formula, space group, system, theory, theoretical bandgap [eV], expt.
2H-CrS2, P63/mmc, -, r2SCAN+rVV10, 0.55, -
ScNbGe, P4/nmm, -, HISS+SOC, 0.00, -
HfSeH2, No. 160, "(0001) in-plane biaxial strain of -2.25%, no out-of-plane cell relaxation", DD-r2SCANH, 0.98, -
LiBeP, No. 166, -, GGA-PBEsol, 0.90, -
PdSi, Cmcm, -, HSE, 0.00, "PdSi (B31, Pnma): band gap = 0 eV (a metal, no gap)"
Hf3O, R-3c, -, r2SCAN+SOC, 0.00, -
In5Al2As4P3, No. 160, sheared by +6.75% between the [1-100] and [0001] axes, HSE, 0.98, -
WHfTaC3, No. 44, -, r2SCAN+SOC, 0.00, -
ZrPd2, No. 139, with the lattice vectors of TiPd2, HSE, 0.00, -
RbLiSeO4, No. 216, -, r²SCAN, 4.72, -
Zn4SSe2Te, No. 38, -, M05-2X, 4.16, -
Al8P5Sb3, Pm, +0.75% biaxial strain in the (010) plane, GGA-PBEsol, 0.37, -